DFT results

| Compound | System | Method | Remark | Log10 of the net rate per site in s⁻¹, ignoring competing reactions (150 °C) | Log10 of the net rate per site in s⁻¹, ignoring competing reactions (250 °C) | Log10 of the net rate per site in s⁻¹, ignoring competing reactions (350 °C) |
|---|---|---|---|---|---|---|
| a-SiO2 (4.1 OH/nm²) | reaction O-H* + Ru(cymene)(chd) → O-Ru(cymene)(chd·H)* (Ru(cymene)(chd) = (1,3-cyclohexadiene)(p-cymene)ruthenium) at a full inhibitor layer of (dimethylamino)trimethylsilane (bound by SiMe3(NMe2) + H* → SiC3H9* + C2H7N; 2.8 per nm²), less one molecule per cell,, 1.45 nm² cell, gas at 10 Pa | transition-state theory on optB88-vdW//r²SCAN+rVV10 | not checked against measurements; an unconfirmed saddle; one patch of a glass that a learned potential made; the product can fall back, so it assumes a further step that takes 1 s; the slab has a lower form; with estimated vibrations | -12.7 | -13.4 | -13.9 |